Computed values

At the r2SCAN+rVV10 level, HfO$_2$ (polar orthorhombic, No. 29) doped with Sc and Mo on 12.5% and 6.25% of the cation sites respectively (stress-free, one Hf$_{26}$Sc$_4$Mo$_2$O$_{64}$ SQS, monodomain, 1 = long axis, 3 = polarization direction with fluorite as the nonpolar reference) shows a clamped-ion piezoelectric constant e33 of 0.61 C/m2, an ion-relaxation contribution to e33 of -2.24 C/m2 and a clamped-ion C33 of 451 GPa.